Computed values

- 2H-WSe2:Sb (P63/mmc, [Sb] = 6.7×10²⁰ cm⁻³, 2.08% of Se sites), layered bulk, periodic dopants (q = 0), undoped r2SCAN+rVV10 cell, w/o SOC: r²SCAN on r²SCAN+rVV10 geometries (remark: the same calculation in HSE06 missed its lab check; the sampled k-points may miss some valleys) optical effective mass of the holes 0.957 m_e, unscreened plasma energy 0.984 eV
- Mg-substituted BAs (F-43m, B-site dopant fraction 3.12%, dopant concentration 1.1×10²¹ cm⁻³), periodic neutral impurities, r2SCAN lattice of the undoped host, spin-orbit coupling neglected: r²SCAN (remark: the same calculation in HSE06 missed its lab check; the mass is rough, as the band is strongly mixed) optical effective mass of the holes 0.400 m_e, unscreened plasma energy 1.98 eV
- C-doped InAlP2 (P4̅m2), 6.25% C_P, 1.4×10²¹ cm⁻³, ordered-alloy model without spin-orbit coupling, periodic arrangement of neutral dopant atoms, undoped bulk r2SCAN cell dimensions: r²SCAN (remark: the same calculation in HSE06 missed its lab check) optical effective mass of the holes 0.720 m_e, unscreened plasma energy 1.61 eV